## SnWMoSe6 [Cm], on the lattice of SnWMoS6
rVV10 results
remark: without LO-TO splitting
maximum zone-center phonon frequency (no LO-TO splitting): 309 cm⁻¹